* ScGe2TaO8 (I-4), tungsten dopant on a tantalum site, 1 in 4: SOGGA calculated highest occupied to lowest unoccupied eigenvalue gap 0.852 eV
* MoW3V3 (P-1), (100)-oriented surface, 9.2 Å film: HSE average DOS within approximately ±0.2 eV of the Fermi level 0.559 states/eV per atom
* Sn2Ni4Ca (I4/mcm), (101)-oriented surface, 5.4 Å film: r²SCAN workfunction 3.78 eV
* Au3V (P4/nmm), (100)-oriented surface, 7.8 Å film: r²SCAN average DOS within approximately ±0.2 eV of the Fermi level 0.534 states/eV per atom
* zirconium(II) iodide, neutral iodine vacancy defect (site 2 of 2) in a sheet, 36-atom cell: HSE (remark: doubtful) calculated largest energy gap near the Fermi level 0.568 eV, calculated highest occupied to lowest unoccupied eigenvalue gap 0.568 eV
* Cd3MgS3Se (Cm), (010)-oriented surface, 8.3 Å film: HSE E_vac − E_CBM 3.77 eV
* Ag2Pd5Zr (I4/mmm): EAM (force field) elastic modulus C44 52.40 GPa, Poisson's ratio (Voigt–Reuss–Hill average) 0.391, longitudinal sound velocity vl (polycrystalline) 4.040 km s⁻¹, vt (polycrystal) 1.707 km s⁻¹, Debye temperature (elastic) 225.9 K
* BiLuO4 (C2/c), neutral lutetium vacancy defect, 24-atom cell, from the pure elements: r²SCAN energy of formation 15.21 eV